{"compound": "Al3O3N in non-crystalline form", "system": "reaction Al-N + H2 → Al-H + H-N of one molecule with one Al-N bond, one representative site: d(Al–N) = 1.97 Å, attacked Al neighbors 3 O + 2 N, leaving N neighbors 4 Al, ∠Al–N–Al = 88°, 98°, 124° from this bond", "method": "rev-vdW-DF2 on r²SCAN+rVV10 geometries", "remark": "not checked against measurements; a learned potential made the glass; other bonds change too; the search is unsure in glasses with a metal", "energy of the pre-reaction complex relative to the gas-phase molecule and the bare glass [eV]": 0.94}
{"compound": "La2Si2O7 in non-crystalline form", "system": "reaction Si-O + HBr → Si-Br + H-O of one molecule with one Si-O bond, scission of a representative 1.66 Å bond, with 4 O around the attacked silicon and 2 Si subtending 118° at the leaving oxygen", "method": "PBE0-D3(BJ) on r²SCAN+rVV10 geometries", "remark": "not checked against measurements; a learned potential made the glass; other bonds change too; the search is unsure in glasses with a metal", "energy of the pre-reaction complex relative to the gas-phase molecule and the bare glass [eV]": 1.69}
{"compound": "amorphous ZrSiO4", "system": "reaction Si-O + H2 → Si-H + H-O of one molecule with one Si-O bond, at one 1.59 Å bond picked for a low transition state, with the attacked Si bonded to 4 O, and the leaving O to 1 Si and 1 Zr at an angle of 126° to the bond", "method": "PBE0-D3(BJ) on r²SCAN+rVV10 geometries", "remark": "not checked against measurements; a learned potential made the glass; the search is unsure in glasses with a metal", "energy of the pre-reaction complex relative to the gas-phase molecule and the bare glass [eV]": -0.03}
{"compound": "amorphous GeS2", "system": "reaction S-S + CH3OH → S-OCH3 + H-S of one molecule with one S-S bond, at one 2.06 Å bond picked for a low transition state, with the attacked S bonded to 1 S and 1 Ge, and the leaving S to 1 S and 1 Ge at an angle of 100° to the bond", "method": "r²SCAN on r²SCAN+rVV10 geometries", "remark": "not checked against measurements; a learned potential made the glass", "energy of the pre-reaction complex relative to the gas-phase molecule and the bare glass [eV]": -0.31}
{"compound": "HfSiO4 in non-crystalline form", "system": "reaction Si-O + HCl → Si-Cl + H-O of one molecule with one Si-O bond, scission of a representative 1.62 Å bond, with 4 O around the attacked silicon and 2 Si subtending 138° at the leaving oxygen", "method": "r²SCAN on r²SCAN+rVV10 geometries", "remark": "not checked against measurements; a learned potential made the glass; other bonds change too; the search is unsure in glasses with a metal", "energy of the pre-reaction complex relative to the gas-phase molecule and the bare glass [eV]": 1.19}
{"compound": "amorphous Ta2O5", "system": "reaction Ta-O + H2S → Ta-SH + H-O of one molecule with one Ta-O bond, at one 2.02 Å bond picked as typical, with the attacked Ta bonded to 6 O, and the leaving O to 2 Ta at an angle of 167° to the bond", "method": "rev-vdW-DF2 on r²SCAN+rVV10 geometries", "remark": "not checked against measurements; a learned potential made the glass; other bonds change too; the search is unsure in glasses with a metal", "energy of the pre-reaction complex relative to the gas-phase molecule and the bare glass [eV]": 1.10}
{"compound": "amorphous SiO2 with one OH group to six Si (modelled as Si36O75H6)", "system": "reaction Si-O + H2S → Si-SH + H-O of one molecule with one Si-O bond, at one 1.61 Å bond picked for a low transition state, with the attacked Si bonded to 4 O, and the leaving O to 2 Si at an angle of 140° to the bond", "method": "PBE0-D3(BJ) on r²SCAN+rVV10 geometries", "remark": "not checked against measurements; the glass is a bond-switching model", "energy of the pre-reaction complex relative to the gas-phase molecule and the bare glass [eV]": -0.53}
{"compound": "borophosphosilicate glass with three B and two P to 14 Si (modelled as Si28B6P4O75)", "system": "reaction Si-O + HCl → Si-Cl + H-O of one molecule with one Si-O bond, at one 1.62 Å bond picked for a low transition state, with the attacked Si bonded to 4 O, and the leaving O to 2 Si at an angle of 137° to the bond", "method": "r²SCAN+rVV10", "remark": "not checked against measurements; the glass is a bond-switching model", "energy of the pre-reaction complex relative to the gas-phase molecule and the bare glass [eV]": -0.59}